## Be5ZnO6 in Cm, No. 8
DFT (LDA) results
energy of formation: -2.78 eV/atom

## MoV3O8 in C2/m
DFT (r2SCAN) results
energy of formation: -2.54 eV/atom

## YScIn2N4 in C2, No. 5
PET-OMat-S (machine-learned potential) results
energy of formation: -0.77 eV/atom

## Ca3GeP in Pm-3m, No. 221
DFT (PBEsol) results
energy of formation: -0.58 eV/atom

## InScO3 in R3c
SevenNet-0 (machine-learned potential) results
energy of formation: -2.56 eV/atom

## VNbSi4 in C2/m, No. 12
SevenNet-0 (machine-learned potential) results
energy of formation: -0.43 eV/atom

## Ga3InO6 in Cm, No. 8
RPBE results
energy of formation: -1.57 eV/atom

## BiSbTe3 in Immm, No. 71
DFT (PBEsol) results
energy of formation: -0.05 eV/atom